First-principles data

| compound | symmetry | case | functional | result |
|---|---|---|---|---|
| β-silicon nitride | P6_3/m | Mn in an interstitial position (Mn_i) | DFT (r2SCAN) | minimum Mn–N interatomic distance in charge state +2 2.41 Å; minimum Mn–N interatomic distance in charge state +1 2.45 Å; minimum Mn–Si interatomic distance in charge state -2 2.35 Å; minimum Mn–Si interatomic distance in charge state -3 2.35 Å; minimum Mn–Si interatomic distance in charge state -4 2.13 Å |
| α-gallium nitride | - | Mn in an interstitial position (Mn_i) | hybrid DFT (HSE06) | minimum Mn–N interatomic distance in charge state +2 2.01 Å; minimum Mn–N interatomic distance in charge state +1 1.92 Å |